Computed values

Formula  Space group  System  Theory  Remark  Result
Si(100)-(2×1):F with F–Si–Si–F dimers  -  O atom (in OH; bonded to H, and to Si of the surface; donating an H bond to O) of reacted H2O2 (split into 2 × OH (on Si)), coverage 0.85 × 10¹⁴ cm⁻²  r2SCAN+rVV10  other products may be lower  oxygen–hydrogen bond length 0.98 Å; r(O_ads–Si_surf) 1.61 Å; H···O distance as donor D in D–H···O 1.69 Å; z − z(top heavy atom of the adsorbate-free surface) 0.0 Å
wurtzite gallium nitride  -  Ga on the N site (Ga_N), charge 0, spin 1, about C3v symmetry, nucleus: Ga with 4 Ga at 2.22 to 2.31 Å, part of the defect and with the most spin  DD-PBE0 on HSE06 geometries  the isotropic part lacks core polarization  ⁶⁹Ga isotropic hyperfine coupling -96.5 MHz; dipolar hyperfine coupling T(⁶⁹Ga) (A∥ = A_iso + 2T) -68.4 MHz
CH3CH(O)CH2N(CH2)CH2* → CH3CH(O)CH2NCH2* + CH2* over Ni-terminated δ-Ni2Si (100) (b < a < c)  -  -  optB88-vdW//rev-vdW-DF2  not checked against measurements  ΔE_rxn (species adsorbed separately) 0.17 eV
amorphous GaZnO_x (Ga/Zn = 1/2)  -  O atom (bonded to 1 Ga and 2 Zn; 3.17 Å from the defect) at an O vacancy holding one H (charge -1; as H on metal; the missing O was bonded to 4 Zn; nearest metals Zn at 1.6 Å, Zn at 1.8 Å, Zn at 1.9 Å, Zn at 2.1 Å and Zn at 2.9 Å)  LAK on r2SCAN geometries  such values missed their lab check; a learned potential made the glass; it may ionize in a larger cell; metals trap two of the electrons, and in HSE06 such forms are almost never as stable as charge +1  ¹⁷O NMR quadrupolar coupling parameter C_Q 2.93 MHz
a free-standing (100) film of 6 cation layers cut from polar orthorhombic (Pca21) Hf0.5Zr0.5O2  -  polar axis c, Hf and Zr in alternate planes, with 1 × (O replaced by 2 F) on each face per 26 Å² cell  r2SCAN+rVV10  not checked against measurements  surface energy (mean of both faces, relative to the crystal and free HF and H2O at 0 K) 0.13 J/m2; formation energy relative to bulk monoclinic P21/c and gas-phase HF and H2O at 0 K 73.8 meV per cation; ΔE_bulk of the parent phase relative to the m-phase (P21/c) 38.7 meV per cation; energy of the exchange reaction between the bare film and HF, evolving H2O, per O replaced by 2 F (negative if exothermic) -2.772 eV; ΔE_vac (P+ surface minus P− surface) -0.20 eV; change in ionization potential relative to the bare film (from the bulk VBM, averaged over both surfaces) 0.34 eV
amorphous SiBCN with 8% H (modelled as Si28B24N54C8H10)  -  one Kr atom, at one cell's bottleneck, in a ring of 3 Si, 4 B, 1 C and 6 N atoms, centred 1.44 Å from the nearest atom of the undisturbed glass, closest contact Kr to H 2.46 Å  transition-state theory on r2SCAN+rVV10  not checked against measurements; the glass is a bond-switching model; bonds of the glass change; uncertain by an order of magnitude or more; a real film may be far more permeable  decadic logarithm of the gas permeability coefficient in mol·m⁻¹·s⁻¹·Pa⁻¹ for that cell at infinite dilution and 200 °C -50.6; decadic logarithm of the gas permeability coefficient in mol·m⁻¹·s⁻¹·Pa⁻¹ for that cell at infinite dilution and 400 °C -39.8
amorphous oxide with a metal composition of In:Ga:Zn = 5:1:3  -  Zn atom (bonded to 4 O; 2.47 Å from the defect) at an O vacancy holding two H (charge +2; as one H on metal and a hydroxyl; the missing O was bonded to 3 In and 1 Ga; nearest metals Ga at 1.8 Å, In at 2.3 Å, In at 2.3 Å, In at 2.3 Å and In at 3.5 Å)  HSE06 on r2SCAN geometries  such values missed their lab check; a learned potential made the glass  ⁶⁷Zn NQCC (C_Q) 16.7 MHz
oxygen vacancy near the a-Al2O3/a-In3GaZn2O8 interface  -  site with 3 In and 1 Zn neighbors in amorphous In3GaZn2O8, 5.4 Å away from interface 1  r2SCAN  one site in one model; one charge is only metastable; the glass itself may hold the carrier; a nearby site is lower; a lower state of another sort isn't counted; not converged with the cell's size; a lower structure may be missing; the same calculation in HSE06 missed its lab check  (+2/0) charge transition level above the VBM of amorphous In3GaZn2O8 1.52 eV
uncovered (111) face of CoSi2 with a terminal silicon–cobalt–silicon trilayer  -  C atom (bonded to 2 O, and to Co of the surface) of intact adsorbed CO2, coverage 0.91 × 10¹⁴ cm⁻²  r2SCAN on r2SCAN+rVV10 geometries  -  Bader effective charge of carbon in the ground state 1.22 e; Bader charge on core-ionised C, counting the hole's positive charge 0.23 e; change in adsorbate Bader electron population from the ground state to the core-hole state (overestimates electron transfer) 1.03
isolated Ru adatom on Ru(0001) with 0.25 ML of Ga substituted into the surface layer  -  -  PBEsol  functionals disagree on its spin; the added element's arrangement is assumed  distance to the closest Ru atom at the energetically most favorable site 2.34 Å; zad − z_top(clean) at the lowest-energy site 1.42 Å; Bader partial charge at the energetically preferred site -0.06 e; abs(ms) of the adatom from Hirshfeld partitioning, lowest-energy adsorption site 0.00 μB
underdense amorphous InGaZnO4 of density 4.75 g/cm³  -  H atom (neighbours In at 1.86 Å (which has 4 O), In at 2.02 Å (5 O); nearest O at 2.77 and 2.82 Å) at an O vacancy holding one H (charge 0; as H on metal; the missing O was bonded to 2 In and 1 Ga; nearest metals Ga at 1.8 Å, In at 2.2 Å, In at 2.4 Å, Ga at 3.3 Å and Zn at 3.3 Å)  LAK on r2SCAN geometries  not checked against measurements; a learned potential made the glass; it may ionize in a larger cell; this form is never the stable one in HSE06  isotropic hyperfine coupling a_iso(¹H) 53.1 MHz; ¹H HFCC (smallest-magnitude principal component) 50.3 MHz; second-strongest principal hyperfine coupling to the hydrogen-1 nucleus 50.5 MHz; ¹H A-tensor principal value (largest by absolute value) 58.7 MHz
IrAl  Pm-3m  free-standing 0.57 nm diameter [110] nanowire, 8 atoms per repeat, as Al4Ir4, 300 K, current along the wire  PBEsol + non-self-consistent spin-orbit coupling on rescaled r2SCAN geometries  not checked against measurements  ballistic quantum conductance at ΔEF = -0.2 eV 2.96 G₀; ballistic quantum conductance at ΔEF = -0.1 eV 2.27 G₀; ballistic quantum conductance at ΔEF = +0.1 eV 1.34 G₀; ballistic quantum conductance at ΔEF = +0.2 eV 2.56 G₀
Br substituting for one Si atom in the top layer of the Ni/Si-terminated NiSi(010) surface  -  indexed with b < a < c, Br off-site after relaxation  r2SCAN+rVV10 on rescaled rev-vdW-DF2 geometries  the same calculation in rev-vdW-DF2 missed its lab check on pure metals  Br_Si defect formation energy with chemical potentials fixed by gas-phase HBr minus ½ H2 for Br and the elemental solid for Si -0.94 eV; segregation energy relative to the equivalent site 5.0 Å below the surface (negative if this site is favored) -4.44 eV
AlMe2Cl adsorbed on bare monoclinic HfO2(-111)  -  molecularly adsorbed at 0.76 per nm²  ωB97M-V//r2SCAN+rVV10  not checked against measurements; counts from the monomer, though the vapour can be largely dimers  adsorption energy, negative when adsorption is favourable -3.00 eV
4H-silicon carbide  -  H–H defect pair (H_i–H_i), 4H polytype, charge 0, atom: C with 4 Si at 1.87 to 1.92 Å, 2.0 Å from the defect  r2SCAN  -  ground-state partial charge on carbon from Bader analysis -2.69 e; C Bader charge variation ΔQ with respect to the perfect lattice 0.04 e
β-Si3N4(0001) (NH2: 6.0 nm⁻², NH: 6.0 nm⁻²)  -  band of the symmetric N-H stretch of weakly hydrogen-bonded NH2 bonded to Si (2 modes per cell) at the reacting site before the step N-H* + SiMe3Cl → N-SiMe3* + HCl, 1.5 nm² surface cell  PBEsol  such values missed their lab check in r2SCAN+rVV10  intensity-weighted centroid of the harmonic frequencies 3366 1/cm
zinc-blende GeSi  -  Li interstitial (Li_i), ordered approximant, net defect charge +1 e, e-ph scattering omitted  PBEsol (partly with r2SCAN force constants) + T-matrix and Boltzmann transport  the same calculation in r2SCAN missed its lab check on dopants that give free carriers; the real, disordered material conducts heat much less well  critical defect concentration for a 10% drop in κL at 300 K 5.3e+19 per cm³
hydroxylated anatase TiO2(001), with 4.7 terminal OH per nm²  -  etch step *Ti + *OH + HBr(g) → *Ti-Br + H2O(g) (HBr turning OH into H2O), 1.28 nm² supercell  r2SCAN+rVV10  not checked against measurements; other bonds change too  reaction energy from the separated reactants to the separated products, at the best site found -0.08 eV
In2O3 (amorphous)  -  O atom (bonded to 4 In; 3.49 Å from the defect) (the higher in coupling of 2 such) at interstitial H (charge +1; as a hydroxyl; nearest metals In at 2.4 Å, In at 2.4 Å, In at 2.8 Å, In at 2.9 Å and In at 3.3 Å)  r2SCAN  such values missed their lab check; a learned potential made the glass  ¹⁷O NMR quadrupolar coupling parameter C_Q -2.31 MHz; asymmetry ηQ of the quadrupole coupling tensor 0.49
Ba-doped SrTiO3 perovskite (1 Ba replacing Sr per 4 f.u.)  -  (111) film, +2% epitaxial strain, Pm phase  PBEsol  not checked against measurements; for one orientation of the dopants  softest optical mode frequency at Γ (20 atoms per cell, LO-TO splitting not included) 30 1/cm; highest optical phonon frequency at q = 0 (20-atom cell, no non-analytical correction) 793 1/cm
Sr/Mo co-substituted Pca2₁ ZrO2 (Sr on 6.25% of cation sites, Mo on 6.25% of cation sites)  -  σ = 0, Zr28Sr2Mo2O64 SQS (one configuration), monodomain, direction 1 = longest axis, direction 3 = +P defined from the fluorite structure  r2SCAN+rVV10  not checked against measurements  e31 -3.28 C/m²; e32 -2.76 C/m²; e15 -0.33 C/m²; e24 0.88 C/m²
Σ5(210)[001] symmetric tilt GB in fcc Cu  -  -  PBEsol + Landauer transport  the same calculation in r2SCAN missed its lab check  area-specific resistance 0.140 fΩ m²; mean electron reflectivity 13.9 %; Landauer conductance divided by cross-sectional area 0.9976 ×10¹⁵ S/m²
OCH3-functionalized α-cristobalite SiO2(101) (4.9 groups nm⁻²)  -  reaction OMe* + SiMe3(NMe2) → NMe2* + SiMe3(OMe) (SiMe3(NMe2) = (dimethylamino)trimethylsilane), surface cell area 1.63 nm²  r2SCAN+rVV10  -  length of the new N-Si bond in the product 1.69 Å
Ge-Sn bond oxidation in an aqueous medium with HO2⁻ as the oxidant (GeSn represented by a Ge(OH)3-SnH3 cluster)  -  3 extra explicit H2O, [etchant] = 1 M, multistep oxidation pathway  r2SCAN-D4/SMD//B3LYP-D4  this method missed its lab check  effective activation Gibbs energy at 25 °C (maximum rise above the lowest preceding minimum, reactants included) 14.2 kJ mol⁻¹; log₁₀(k_TST/s⁻¹) per bond (25 °C, [etchant] = 1 M) 10.3